{"compound": "zinc iridium telluride ZnIr2Te4", "space_group": "Fd-3m", "method": "PET-OMAD-S (machine-learned potential)", "enthalpy of formation [eV atom⁻¹]": -0.2}
{"compound": "Cd2Mg3ZnS6", "space_group": "P1", "method": "PBEsol", "enthalpy of formation [eV atom⁻¹]": -1.1}